Simulation summary

| crystal | symmetry | case | method | remark | surface energy σ [J m⁻²] |
|---|---|---|---|---|---|
| CdGa4As4S | R3m | (11-20) surface plane | DFT (r2SCAN) | - | 0.65 |
| ScHf3Be4Ge4 | P-3m1 | (0001) surface plane | DFT-PBEsol | - | 2.09 |
| IrBO3 | R-3c | (0001) surface plane | DFT (r2SCAN) | may be polar | 1.79 |
| NaLi2ErO3 | P21/c | (3 2 -1) surface plane | DFT (r2SCAN) | - | 0.93 |
| MgCdSn2P4 | I-4 | (1 0 1) surface plane | r2SCAN+rVV10 | - | 0.88 |
| Zr6Os2Ir | I4/mmm | (0 0 1) surface plane | DFT (r2SCAN) | - | 1.63 |
| AgVO3 | R3c | (10-14) surface plane | r2SCAN+rVV10 | may be polar | 1.45 |
| Ti2NbGaH | P4/mmm | (2 1 1) surface plane | DFT-PBEsol | - | 2.14 |
| InSbS3 | Pnma | (1 0 0) surface plane | r2SCAN+rVV10 | - | 0.11 |
| Hf2Co2SnTe | P-4m2 | (0 0 1) surface plane, spin-restricted | r2SCAN+rVV10 | may be polar | 2.35 |
| Bi3NbO7 | C2221 | (001) surface | DFT (r2SCAN) | - | 0.52 |
| Ta3Sb | Pm-3n | (1 0 0) surface plane | DFT-PBEsol | - | 2.45 |
| MgNiSi | Pnma | (100) surface, no spin | DFT (r2SCAN) | - | 1.36 |
| CuB3SeS3 | C2/m | (0 1 0) surface plane | DFT (r2SCAN) | - | 0.69 |
| CuAlGeSiAs4 | I-4 | (1 0 0) surface plane | DFT (r2SCAN) | - | 0.87 |
| Nb2CH2 | Fdd2 | (0 1 1) surface plane | DFT (r2SCAN) | - | 1.48 |